Calculations on MgCd2Zn4Te7 (R3m) (+0.75% biaxial strain in the (0001) plane) with PBEsol yield an electron effective mass of 0.08 m₀.